Computed values

| Compound | System | Functional | Remark | Fermi-referenced Cu 2p3/2 XPS binding energy calibrated to a single measured peak [eV] | E_B(Cu 2p3/2) − E_B(substrate Cu 2p3/2) [eV] |
|---|---|---|---|---|---|
| bare Cu(111) slab | surface Cu atom (bonded to H and 9 Cu, and to Al of the adsorbate; 0.1 Å above the adsorbate-free surface's top heavy atom) beside intact adsorbed AlHMe2, coverage 1.14 per nm² | RPBE ΔSCF on r2SCAN+rVV10 geometries | its lab check passed, but had no case like this | 933.16 | 0.35 |